MgLuScIn (F-43m) by AM05 => lowest optical phonon at the zone centre (negative if imaginary) 123.7 cm⁻¹
Au2N2C2SO (Pm), in the unit cell of Ag2N2C2SO by MACE-MPA-0+D3(BJ) (machine-learned potential) (remark: doubtful: it relaxed to a cell whose proportions differ from the given one's by over 8%) => lowest optical phonon at the zone centre (negative if imaginary) 31.96 cm⁻¹
FeCoS2 (P-4m2) by LDA => lowest optical phonon at the zone centre (negative if imaginary) 244.8 cm⁻¹
C38-type MnAlGe, ε_[001] = +1%, uniaxial by r2SCAN => lowest optical phonon at the zone centre (negative if imaginary) 122.0 cm⁻¹
infinite-layer SrCuO2 (P4/mmm), +4.5% shear strain between [110] and [001] by PBEsol => lowest optical phonon at the zone centre (negative if imaginary) 139.9 cm⁻¹
Ag4SnSb (P4/mmm), +1.5% biaxial strain in the (110) plane by PET-MAD-S 1.6 (machine-learned potential) => lowest optical phonon at the zone centre (negative if imaginary) 37.79 cm⁻¹
WSi5C6 (P3m1) by r2SCAN => lowest optical phonon at the zone centre (negative if imaginary) 82.32 cm⁻¹
YNbAl4 (F-43m) by PBEsol => lowest optical phonon at the zone centre (negative if imaginary) 131.4 cm⁻¹
BeCd3Se4 (I-42m) by PBEsol => lowest optical phonon at the zone centre (negative if imaginary) 47.76 cm⁻¹
LiF (P63/mmc) by LDA => lowest optical phonon at the zone centre (negative if imaginary) 248.2 cm⁻¹, mean electronic relative permittivity 1.965, long-wavelength refractive index (mean over directions) 1.402, birefringence (extraordinary less ordinary index) 0.004; vs measured: LiF (Fm-3m): electronic permittivity = 1.9 (table mostly at 300 K), refractive index = 1.392 (single crystal, visible)
Ba2V2Se2OF2 (I4/mmm), -1.5% uniaxial strain along [100] by SevenNet-0 (machine-learned potential) (remark: not the ground state) => lowest optical phonon at the zone centre (negative if imaginary) -210.8 cm⁻¹
Ta2Co3Cu (R-3m), +4.5% shear strain between [0001] and [1-100] by EAM (force field) => lowest optical phonon at the zone centre (negative if imaginary) 46.64 cm⁻¹
NiCu4Al5 (P4/mmm) by PBEsol => lowest optical phonon at the zone centre (negative if imaginary) 83.11 cm⁻¹
AgIn2 (Fm-3m), in the unit cell of CuIn2 by PBEsol => lowest optical phonon at the zone centre (negative if imaginary) 142.9 cm⁻¹
Al5P3Se3 (Pmm2) by PBEsol => lowest optical phonon at the zone centre (negative if imaginary) 47.50 cm⁻¹
KIrF6 (R-3m) by SevenNet-0 (machine-learned potential) => lowest optical phonon at the zone centre (negative if imaginary) -41.92 cm⁻¹
LaH2I (R-3m) by vdW-DF-C09 => lowest optical phonon at the zone centre (negative if imaginary) 36.66 cm⁻¹
Ti6CoSe2 (P-62m) by PBEsol => lowest optical phonon at the zone centre (negative if imaginary) 148.6 cm⁻¹, resistivity from phonons at 300 K (in the basal plane) 156.8 μΩ cm, resistivity from phonons at 300 K (along c) 21.96 μΩ cm, electron-phonon coupling constant λ 0.375, electrons' mean free path at 300 K 3.506 nm
RhTeS2 (C2/m), +0.8% (001) biaxial strain by HISS => lowest optical phonon at the zone centre (negative if imaginary) -38.50 cm⁻¹
Ba4BiAs3O10 (P1), on the lattice of Ba4BiSb3O10 by r2SCAN => lowest optical phonon at the zone centre (negative if imaginary) 39.59 cm⁻¹, mean electronic relative permittivity 3.988, long-wavelength refractive index (mean over directions) 1.997
Sc4Se3SCl4 (Fmm2), +1% (001) biaxial strain by r²SCAN+D3(BJ) => lowest optical phonon at the zone centre (negative if imaginary) 84.13 cm⁻¹
SrNi2Si2N (I4/mmm) by MACE-MPA-0 (machine-learned potential) => lowest optical phonon at the zone centre (negative if imaginary) 108.1 cm⁻¹
Ta2VRh (P4/mmm) by PBEsol => lowest optical phonon at the zone centre (negative if imaginary) 104.0 cm⁻¹
CuAu-type AgInS2 by MACE-MPA-0+D3(BJ) (machine-learned potential) => lowest optical phonon at the zone centre (negative if imaginary) 38.53 cm⁻¹
Ta5Fe (P4/mmm), -1.2% (100) biaxial strain by HSE06 => lowest optical phonon at the zone centre (negative if imaginary) 46.24 cm⁻¹
LaYCo2Ge2Si4 (Amm2) by r2SCAN => lowest optical phonon at the zone centre (negative if imaginary) 97.60 cm⁻¹
KScMnCl6 (P312) by PBEsol => lowest optical phonon at the zone centre (negative if imaginary) 59.58 cm⁻¹
Cs2KRuH6 (Fm-3m) by LDA => lowest optical phonon at the zone centre (negative if imaginary) 68.80 cm⁻¹
Pt2CuAl (P4mm) by PET-MAD-S 1.6 (machine-learned potential) => lowest optical phonon at the zone centre (negative if imaginary) 84.63 cm⁻¹
ZnAlAsS (R3m) by WC => lowest optical phonon at the zone centre (negative if imaginary) 66.52 cm⁻¹
Rb4HgP2 (R-3m) by HSE06 => lowest optical phonon at the zone centre (negative if imaginary) 39.08 cm⁻¹
Ag2PbSe2Te (Cmc21) by PET-OMat-S (machine-learned potential) => lowest optical phonon at the zone centre (negative if imaginary) 21.87 cm⁻¹